Simulation summary

Crystal	Space group	Case	Functional	Share of the lattice thermal conductivity that is tunnelling between modes at 300 K by the Boltzmann equation in r2SCAN, with one element's mass changed [%]	Share of the heat-carrying phonons' scattering that is by four-phonon collisions at 300 K by the Boltzmann equation in r2SCAN, with one element's mass changed [%]	Free path beyond which half of the heat is carried at 300 K by the Boltzmann equation in r2SCAN, with one element's mass changed [nm]	Lattice thermal conductivity along a at 300 K by the Boltzmann equation in r2SCAN, with one element's mass changed [W/(m K)]	Lattice thermal conductivity along b at 300 K by the Boltzmann equation in r2SCAN, with one element's mass changed [W/(m K)]	Lattice thermal conductivity along c at 300 K by the Boltzmann equation in r2SCAN, with one element's mass changed [W/(m K)]
Ba4OF6	P42/nmc	temperature: 300, mass of: F, mass: 127.6	Boltzmann equation in r2SCAN, with F's mass set to 127.6	10.92	7.7	27.0	1.87	1.87	1.86